Simulation summary

- C54-TiSi2(0 1 0), 10.2 Å film: SCAN (remark: doubtful: it includes the strain energy of another functional's geometry) surface formation energy 2.02 J/m2
- Co1 Mo1 Si1(1 1 0) in F-43m, cubic, 9.8 Å film: DFT-PBEsol (remark: doubtful: it includes the strain energy of another functional's geometry) surface formation energy 2.14 J/m2
- full-Heusler MnNi2Sb(1 1 0), 8.3 Å film: DFT (LDA) surface formation energy 1.28 J/m2
- Ir2Al9 in P21/c, (001) surface, 8.7 Å film: DFT-PBE surface formation energy 1.58 J/m2
- VMnAlB2 in Amm2, (010) surface, 8.7 Å film: DFT-PBE (remark: doubtful: it includes the strain energy of another functional's geometry) surface formation energy 3.11 J/m2
- Br1 Cd1 S2 Sb1(0 1 0) in C2/m, monoclinic, 7.8 Å film: DFT-PBEsol surface formation energy 0.30 J/m2
- As1 In3 Sb2(11-20) in P-3m1, trigonal, 4.1 Å film: DFT (r2SCAN) (remark: doubtful: it includes the strain energy of another functional's geometry) surface formation energy 0.29 J/m2
- L12 TaCo3(1 1 1) in Pm-3m, cubic, 6.2 Å film: MACE-MPA-0 (machine-learned potential) surface formation energy 2.57 J/m2